Simulation summary

Formula, Case, Functional, Remark, Quadrupole coupling C_Q of ¹⁷O [MHz]
amorphous InGaZnO4 (cooled at 270 K/ps), "O atom (bonded to 3 In and 1 Zn; 3.77 Å from the defect) at an O vacancy (charge +2; the missing O was bonded to 1 In and 3 Zn; nearest metals Zn at 1.9 Å, Zn at 2.1 Å, In at 2.6 Å, Zn at 2.9 Å and Ga at 3.3 Å)", HSE06 on r2SCAN geometries, such values missed their lab check; a learned potential made the glass; includes a lasting rearrangement of the glass, 1.94